LDA run on 8-formula-unit SrTiO3 perovskite supercell with 4 Ba substituted for Sr and 4 Zr for Ti, one quasi-random cell, stress-free, space group P1, pseudocubic axes a ≤ b ≤ c (remark: not checked against measurements; the cell is polar, so this may be a frozen ferroelectric's response; omits the quantum motion that keeps real SrTiO3 non-polar; includes local shifts around the defects) finished: P_ionic from formal oxidation states = 12.5 μC cm⁻²
LDA run on anatase TiO2 with 1 Gd for Ti and 1 F for O in 16 formula units, lowest arrangement found, stress-free, space group P1, the ideal anatase cell's axes a ≤ b (remark: not checked against measurements; functionals give different space groups; the cell is polar, so this may be a frozen ferroelectric's response; includes local shifts around the defects) finished: P_ionic from formal oxidation states = 2.6 μC cm⁻²
LDA run on La/K co-doped perovskite BaTiO3 (1 La_Ba + 1 K_Ba per 8 f.u.), lowest arrangement found, stress-free, space group Cm, pseudocubic axes a ≤ b ≤ c (remark: not checked against measurements; the cell is polar, so this may be a frozen ferroelectric's response; includes local shifts around the defects) finished: P_ionic from formal oxidation states = 15.1 μC cm⁻²
LDA run on rutile TiO2 codoped with 1 La_Ti and 1 P_Ti per 16 f.u., lowest arrangement found, stress-free, space group P1, the ideal rutile cell's axes a ≤ b (remark: not checked against measurements; the rutile cell is partly reconstructed; the rutile cell can't hold a distortion that may lower it; the cell is polar, so this may be a frozen ferroelectric's response; undoped rutile TiO2 comes out much too soft; includes local shifts around the defects) finished: P_ionic from formal oxidation states = 32.1 μC cm⁻²
PBEsol run on perovskite BaZrO3 with 2 Y for Zr and 1 O vacancy in 8 formula units, lowest arrangement found, stress-free, space group Pmm2, pseudocubic axes a ≤ b ≤ c (remark: not checked against measurements; the cell is polar, so this may be a frozen ferroelectric's response; includes local shifts around the defects) finished: P_ionic from formal oxidation states = 2.5 μC cm⁻²
LDA run on a (110) superlattice of perovskite SrTiO3 and CaTiO3, 3 and 1 cation planes in turn, stress-free, space group Pnc2, pseudocubic axes a ≤ b (remark: not checked against measurements; the cell is polar, so this may be a frozen ferroelectric's response; omits the quantum motion that keeps real SrTiO3 non-polar) finished: P_ionic from formal oxidation states = 14.1 μC cm⁻²
LDA run on rutile TiO2 with 1 Ti replaced by Bi and 1 interstitial hydrogen in a supercell of 16 formula units, lowest arrangement found, stress-free, space group P1, the ideal rutile cell's axes a ≤ b (remark: not checked against measurements; the rutile cell can't hold a distortion that may lower it; functionals disagree on how polar it is; the cell is polar, so this may be a frozen ferroelectric's response; undoped rutile TiO2 comes out much too soft; includes local shifts around the defects) finished: P_ionic from formal oxidation states = 4.6 μC cm⁻²
r2SCAN+rVV10 run on Sr-site co-substituted SrTiO3 perovskite (1 Bi + 1 Na, 8-f.u. cell), lowest arrangement found, stress-free, space group P1, pseudocubic axes a ≤ b ≤ c (remark: not checked against measurements; functionals give different space groups; the cell is polar, so this may be a frozen ferroelectric's response; omits the quantum motion that keeps real SrTiO3 non-polar; includes local shifts around the defects) finished: P_ionic from formal oxidation states = 23.1 μC cm⁻²
r2SCAN+rVV10 run on anatase TiO2 supercell of 16 formula units with 1 Lu and 1 Ta substituting for Ti, lowest arrangement found, stress-free, space group Pm, the ideal anatase cell's axes a ≤ b (remark: not checked against measurements; the cell is polar, so this may be a frozen ferroelectric's response; includes local shifts around the defects) finished: P_ionic from formal oxidation states = 1.2 μC cm⁻²
r2SCAN+rVV10 run on perovskite BaTiO3 with 1 Ta for Ti and 1 N for O in 8 formula units, lowest arrangement found, stress-free, space group Cm, pseudocubic axes a ≤ b ≤ c (remark: not checked against measurements; the cell is polar, so this may be a frozen ferroelectric's response; includes local shifts around the defects) finished: P_ionic from formal oxidation states = 22.5 μC cm⁻²
LDA run on perovskite cell of 8 CaTiO3 units with 1 of its titanium atoms replaced by carbon, stress-free, space group P1, pseudocubic axes a ≤ b ≤ c (remark: not checked against measurements; the cell is polar, so this may be a frozen ferroelectric's response; includes local shifts around the defects) finished: P_ionic from formal oxidation states = 26.3 μC cm⁻²
PBEsol run on rocksalt MgO with 4 Mg replaced by Be in a supercell of 16 formula units, one quasi-random cell, (111) film clamped to the lattice of TiN, space group P1, pseudocubic axes a ≤ b ≤ c (remark: not checked against measurements; for one orientation of the dopants; the film keeps a shear from its dopants' order; includes local shifts around the defects) finished: P_ionic from formal oxidation states = 51.6 μC cm⁻²